DFT results

formula; space group; system; functional; remark; highest zone-center phonon [cm-1]
B19 WIr; Pmma; +0.8% biaxial strain in the (001) plane; GGA-PBEsol; without LO-TO splitting; 188
Ba₄Cu₂AsP; P2/m, #10; -; GGA-PBEsol; without LO-TO splitting; 190
Ti₄W₅; P3̄m1, #164; -; HSE; without LO-TO splitting; 260
PdCuZn; I4mm, #107; constrained to the PdAuZn lattice; GGA-PBEsol; without LO-TO splitting; 152